Simulation summary

| Crystal | Symmetry | System | Method | Electron affinity [eV] |
|---|---|---|---|---|
| Rb2LiAlF6 | P-3m1 | (11-20) surface, 11.7 Å film | HSE06 | 1.31 |
| F5KRb4 | I4/mmm, #139 | (100)-oriented surface, 5.9 Å film | HISS+SOC | 0.74 |
| CdGeNa2O4 | I-4, #82 | (100)-oriented surface, 5.1 Å film | HSE06 | 2.65 |
| AuFrSe | Cmcm, #63 | (100)-oriented surface, 14.6 Å film | r²SCAN | 2.22 |